{"formula": "NaBaZrBiO6", "sg": "#131", "xc": "DFT-PBE", "volumetric mass density [g/cm^3]": 6.194, "nearest-neighbor distance averaged over all atoms [angstrom]": 2.268, "cell parameter a [angstrom]": 5.949, "c-axis lattice parameter [angstrom]": 8.433}
{"formula": "CrFeNi2", "sg": "#47", "xc": "SevenNet-l3i5 (machine-learned potential)", "bulk elastic modulus [GPa]": 221}
{"formula": "In2Ga3AlSb6", "sg": "P3m1", "xc": "DFT-r2SCAN", "shear modulus (VRH average) [GPa]": 28.00, "Hill Young's modulus EH [GPa]": 70.52, "elastic stiffness constant C11 [GPa]": 88.83, "elastic stiffness constant C12 [GPa]": 32.73, "elastic stiffness constant C13 [GPa]": 22.42, "elastic stiffness constant C33 [GPa]": 106.8}
{"formula": "Hf2ZrGeO8", "sg": "#25", "xc": "DFT-PBEsol", "volumetric mass density [g/cm^3]": 8.317, "nearest-neighbor distance averaged over all atoms [angstrom]": 2.004, "cell parameter a [angstrom]": 3.503, "unit-cell parameter b [angstrom]": 3.516, "c-axis lattice parameter [angstrom]": 10.52, "mean distance d_avg of the 4 nearest atoms from the Ge site [angstrom]": 1.963}
{"formula": "spinel trinickel tetrasulfide", "measured": "formation enthalpy = -301.2 kJ/mol, or -0.446 eV/atom (298 K)", "xc": "DFT-PBEsol", "formation energy from the elements [eV/atom]": -0.48}
{"formula": "PbSiGe2", "sg": "P3m1", "xc": "DFT-PBEsol", "volumetric mass density [g/cm^3]": 6.055, "nearest-neighbor distance averaged over all atoms [angstrom]": 2.521, "cell parameter a [angstrom]": 4.164, "c-axis lattice parameter [angstrom]": 20.85, "mean distance d_avg of the 4 nearest atoms from the Pb site [angstrom]": 2.665}
{"formula": "SrMgTi2O6", "sg": "#121", "xc": "DFT (LDA)", "remark": "doubtful: it includes the strain energy of another functional's geometry", "formation energy from the elements [eV/atom]": -3.33}
{"formula": "CdSeMoO6", "case": "sheet, +1% biaxial strain in its plane", "xc": "DFT (LDA)", "strain energy per atom [meV atom⁻¹]": 1.345, "mean in-plane stress (σxx + σyy)/2 (negative in compression) [N/m]": 1.399}